Simulation summary

We ran r2SCAN on YWO₄Br (C2/m) (remark: elastically unstable) and found that its elastic stiffness constant C44 is 13.4 GPa, its elastic stiffness constant C55 is 32.2 GPa, its elastic stiffness constant C66 is 0.6 GPa, its elastic stiffness constant C15 is 9.3 GPa, its elastic stiffness constant C25 is -0.3 GPa and its elastic stiffness constant C35 is -6.5 GPa.
We ran r2SCAN on LaSc₂Ag₂In₂ (R3̄m) and found that its elastic stiffness constant C11 is 140 GPa, its elastic stiffness constant C12 is 42.8 GPa, its elastic stiffness constant C13 is 27.9 GPa, its elastic stiffness constant C33 is 94.8 GPa, its elastic stiffness constant C44 is 25.2 GPa and its elastic stiffness constant C14 is 16.7 GPa.
We ran r²SCAN+rVV10 on Sc₂SnSe₄ (Fd3̄m) and found that its elastic stiffness constant C11 is 61.5 GPa, its elastic stiffness constant C12 is 52.2 GPa and its elastic stiffness constant C44 is 4.1 GPa.
When BaMg₃Al₂ (C2/m) is calculated with r2SCAN, the elastic stiffness constant C46 is -0.3 GPa.
When Ag₃Zn₇ (C2/m) is calculated with r2SCAN, the elastic stiffness constant C46 is 2.9 GPa.
When herbertsmithite (Cu₃Zn(OH)₆Cl₂) is calculated with r2SCAN, the elastic stiffness constant C11 is 106 GPa, the elastic stiffness constant C12 is 48.4 GPa, the elastic stiffness constant C13 is 62.9 GPa, the elastic stiffness constant C33 is 106 GPa, the elastic stiffness constant C44 is 32.3 GPa and the elastic stiffness constant C14 is 15.4 GPa.
When Mg₅GaSn (P4/mmm) is calculated with r2SCAN, the elastic stiffness constant C11 is 89.7 GPa, the elastic stiffness constant C12 is 16.5 GPa, the elastic stiffness constant C13 is 35.6 GPa, the elastic stiffness constant C33 is 72.4 GPa, the elastic stiffness constant C44 is 23.1 GPa and the elastic stiffness constant C66 is 19.1 GPa.
When SrCu₂S₂ (Pnma) is calculated with r2SCAN, the elastic stiffness constant C44 is 28.8 GPa, the elastic stiffness constant C55 is 39.3 GPa and the elastic stiffness constant C66 is 36.0 GPa.
We ran r2SCAN on Zn₇Al (P6̄m2) and found that its elastic stiffness constant C11 is 173 GPa, its elastic stiffness constant C12 is 63.5 GPa, its elastic stiffness constant C13 is 63.6 GPa, its elastic stiffness constant C33 is 68.7 GPa and its elastic stiffness constant C44 is 20.8 GPa.
When Sr₃Sn₂N₂ (I4/mmm) is calculated with r2SCAN, the elastic stiffness constant C11 is 87.6 GPa, the elastic stiffness constant C12 is 30.5 GPa, the elastic stiffness constant C13 is 32.8 GPa, the elastic stiffness constant C33 is 128 GPa, the elastic stiffness constant C44 is 38.7 GPa and the elastic stiffness constant C66 is 40.8 GPa.
When Sc₅InGa₂ (I4/mcm) is calculated with r2SCAN, the elastic stiffness constant C11 is 144 GPa, the elastic stiffness constant C12 is 34.4 GPa, the elastic stiffness constant C13 is 52.3 GPa, the elastic stiffness constant C33 is 95.0 GPa, the elastic stiffness constant C44 is 61.7 GPa and the elastic stiffness constant C66 is 56.2 GPa.
When SmCoC₂ (Cc) is calculated with r2SCAN, the elastic stiffness constant C44 is 76.4 GPa, the elastic stiffness constant C55 is 75.1 GPa, the elastic stiffness constant C66 is 107 GPa, the elastic stiffness constant C15 is 2.8 GPa, the elastic stiffness constant C25 is -0.7 GPa and the elastic stiffness constant C35 is 3.9 GPa.